Simulation summary

SiH3I in No. 31
functional: LDA
lowest optical phonon frequency at Γ (imaginary shown as negative): 42.06 cm^-1

Ta3NaK2O9 in No. 164
functional: GGA-PBEsol
remark: doubtful: two programs disagree under PBEsol
lowest optical phonon frequency at Γ (imaginary shown as negative): 28.07 cm^-1